Simulation summary

TASK run on interstitial H near the orthorhombic Hf0.5Zr0.5O2(100)/amorphous Al2O3 interface, site in a-Al2O3 at 2.5 Å from interface no. 2, bound to 1 O in the +1 state and to 2 Al in the -1 state (remark: one site in one model; the same calculation in HSE06 missed its lab check) finished: effective correlation energy U (charge 0) = -4.89 eV
TASK run on S vacancy near the interface of amorphous HfO2 on single-layer WS2, depth 1.5 Å in the WS2 monolayer from interface 2, 3 W neighbours (remark: one site in one model; the same calculation in HSE06 missed its lab check) finished: effective correlation energy U (charge -1) = 0.59 eV